First-principles data

DFT (PBEsol) run on IGZO [P2/m], As_i diffusion, with its cations ordered, path: the lowest for long-range travel along one line, charge +3 (remark: a rival form or path lies close; not checked against measurements) finished: migration volume (positive if pressure raises the barrier) = 0.0 Å³, slope of the migration barrier with tensile biaxial strain in the (001) plane = -139 meV/%, slope of the migration barrier with tensile strain under uniaxial stress along [100] = -62 meV/%